First-principles data

* Al2BaPt2 (I4/mmm, tetragonal), palladium substitutional on platinum (Pd_Pt), x_Pd = 10%: r2SCAN length of lattice vector a 4.234 Å, unit-cell parameter c 12.12 Å, ⟨dNN⟩ (dopant site, 4-fold coordination) 2.540 Å, relative change in volume per atom 0.302 %
* BiNbO4 (Cmc21, orthorhombic), (1 1 0) slab, 3.8 Å thick layer: HLE17 electron affinity 5.22 eV
* BaPd5 (P6/mmm), Cs substituting for Ba, 1 in 6: r2SCAN density of states within about 0.4 eV of the Fermi energy 0.871 states/eV per atom
* GeSb3Zr5 (P63/mcm, hexagonal), aluminum substitutional on germanium (Al_Ge), 1 in every 4 substituted: PET-OMat-S (machine-learned potential) substitution energy 0.69 eV
* Ni4PtSc5 (P4/mmm, tetragonal), (1 0 1) slab, 9.3 Å thick layer: vdW-DF3-opt2 E_vac − EF 3.93 eV
* Sr2Au2PAs (P-6m2), neutral Au-on-As antisite, 24-atom cell, from the pure elements: revTPSS (remark: doubtful: it includes the strain energy of another functional's geometry) defect formation enthalpy ΔHf 1.51 eV
* Bi2Ca2Cd (Cmc21, orthorhombic), (0 1 0) slab, 17.5 Å thick layer: HSE06 calculated smallest direct gap 0.638 eV
* HfS8Ti2Zr (P2/m, monoclinic): LDA (remark: doubtful: it includes the strain energy of another functional's geometry) formation energy from the elements -1.67 eV/atom
* GeSe2 (Fdd2, orthorhombic): PBEsol GH 11.27 GPa, Young's modulus (Voigt–Reuss–Hill average) 28.11 GPa, Poisson's ratio (Hill) 0.248, polycrystalline longitudinal sound velocity 2.651 km s⁻¹, aggregate shear-wave velocity VS 1.536 km s⁻¹, Debye temperature ΘD from the average sound velocity 169.7 K; vs experiment: GeSe2 (amorphous): shear modulus = 11 GPa, Young's modulus = 27.5 GPa
* Mo5TaW4 (P4/mmm, tetragonal): mBEEF (remark: doubtful: it includes the strain energy of another functional's geometry) formation energy from the elements -0.06 eV/atom
* CrGaAl2 (I4/mmm): PBEsol+DMFT maximum long-time d-shell magnetic moment in the paramagnetic phase 1.651 μB, maximum short-time (τ = 0) d-shell moment 2.475 μB
* C3Ga2N3V8 (P-3m1, trigonal): HSE06 density of states within about 0.4 eV of the Fermi energy 0.407 states/eV per atom, GH 138.9 GPa, Young's modulus (Voigt–Reuss–Hill average) 347.8 GPa, stiffness matrix element C11 395.5 GPa, stiffness matrix element C12 132.3 GPa, stiffness matrix element C13 160.0 GPa
* Mn2O5Sr2 (Pbam, orthorhombic), lead substitutional on manganese (Pb_Mn), 1 in every 8 substituted: HSE06 (remark: not the ground state) calculated max. energy gap near EF 1.262 eV, calculated energy of the lowest unoccupied state relative to the highest occupied state 1.262 eV, net magnetic moment of the simulation cell (spin only) 27 μB, maximum spin magnetic moment on a single atom 3.417 μB
* AlCsSe2 (C2/c, monoclinic), (1 0 0) slab, 10.6 Å thick layer: SOGGA ionization potential (IP) 4.62 eV
* C2HfSc3Sn2 (P3m1, trigonal), (11-20) slab, 6.7 Å thick layer: PET-MAD-S 1.6 (machine-learned potential) specific surface energy 1.75 J m⁻²
* Zr3S5Te, Br substituting for S (site 1 of 2) in a sheet, 1 in 20: r2SCAN+D3(BJ) (remark: doubtful) E_vac − EF 4.97 eV
* Pt2Se5Te3Zr2 (Pm, monoclinic): HSE06 (remark: doubtful: it includes the strain energy of another functional's geometry) formation energy from the elements -0.95 eV/atom
* epsilon-Au3In: vdW-DF-cx density of states within about 0.2 eV of the Fermi energy 0.313 states/eV per atom
* TaTi (Cmmm, orthorhombic), (1 0 0) slab, 9.3 Å thick layer: optPBE-vdW (remark: doubtful: the cells may differ in a second way, such as a distortion that only some of them made, so their differences needn't come from the stated change) E_vac − EF 4.63 eV
* 4H(a)-Se2Ta, platinum substitutional on tantalum (Pt_Ta) (site 3 of 3), x_Pt = 6.25%: HSE06+D3(BJ) (remark: doubtful: the cells may differ in a second way, such as a distortion that only some of them made, so their differences needn't come from the stated change) density of states within about 0.4 eV of the Fermi energy 0.356 states/eV per atom
* double perovskite CoO6OsSr2 (I4/m, tetragonal), (1 0 0) slab, 11.0 Å thick layer: PBEsol (remark: doubtful) density of states within about 0.2 eV of the Fermi energy 0.664 states/eV per atom, spin polarisation near the Fermi level -28.06 %, maximum spin magnetic moment on a single atom 2.371 μB
* NbNi4 (Imma, orthorhombic), (0 0 1) slab, 18.3 Å thick layer: HSE12 E_vac − EF 4.40 eV
* IrNi5 (P-62m, hexagonal): PBEsol+DMFT maximum long-time d-shell magnetic moment in the paramagnetic phase 0.287 μB, maximum short-time (τ = 0) d-shell moment 1.060 μB, QP mass enhancement 1.753
* PdSb2Zr, (100)-oriented film, ca. 8 Å thick, in the ordered crystal's own setting, outermost Sb sites occupied by Bi: LDA (remark: doubtful) density of states within about 0.2 eV of the Fermi energy 0.672 states/eV per atom